{"compound": "Ca-Mg-Ir-Sn compound Ca2MgIr4Sn3", "space_group": "P-4m2", "method": "r²SCAN", "Ca-3d N(EF) per eV per Ca atom": 0.24, "Ir-5d N(EF) per eV per Ir atom": 0.42, "Sn-5s N(EF) per eV per Sn atom": 0.064, "Sn-5p N(EF) per eV per Sn atom": 0.34}
{"compound": "Mg2CrPt9", "space_group": "P4/mmm", "method": "r²SCAN", "Cr-3d N(EF) per eV per Cr atom": 1.35, "Pt-5d N(EF) per eV per Pt atom": 0.92}
{"compound": "Sr-Pd-Zn compound Sr6Pd2Zn", "space_group": "P-31m", "method": "r²SCAN", "Sr-4d N(EF) per eV per Sr atom": 0.34, "Pd-4d N(EF) per eV per Pd atom": 0.019, "Zn-3d N(EF) per eV per Zn atom": 0.001}
{"compound": "Zr-Cu-Zn compound ZrCu2Zn9", "space_group": "P6/mmm", "method": "r²SCAN", "Zr-4d N(EF) per eV per Zr atom": 0.94, "Cu-3d N(EF) per eV per Cu atom": 0.043, "Zn-3d N(EF) per eV per Zn atom": 0.006}
{"compound": "Sc3RuGe3", "space_group": "C2/m", "method": "r²SCAN", "Sc-3d N(EF) per eV per Sc atom": 0.56, "Ru-4d N(EF) per eV per Ru atom": 0.46, "Ge-4s N(EF) per eV per Ge atom": 0.012, "Ge-4p N(EF) per eV per Ge atom": 0.17}
{"compound": "Sr-Y-Ga compound SrYGa4", "space_group": "I-4m2", "method": "r²SCAN", "Sr-4d N(EF) per eV per Sr atom": 0.50, "Y-4d N(EF) per eV per Y atom": 1.00, "Ga-4s N(EF) per eV per Ga atom": 0.016, "Ga-4p N(EF) per eV per Ga atom": 0.35}
{"compound": "lanthanum rhodium silicide (La3RhSi3)", "space_group": "C2/m", "method": "r²SCAN", "La-5d N(EF) per eV per La atom": 0.55, "La-4f N(EF) per eV per La atom": 0.068, "Rh-4d N(EF) per eV per Rh atom": 0.41, "Si-3p N(EF) per eV per Si atom": 0.21}
{"compound": "SrLa4As5", "space_group": "Immm", "method": "r2SCAN+rVV10", "Sr-4d N(EF) per eV per Sr atom": 0.22, "La-5d N(EF) per eV per La atom": 0.17, "La-4f N(EF) per eV per La atom": 0.13, "As-4s N(EF) per eV per As atom": 0.002, "As-4p N(EF) per eV per As atom": 0.92}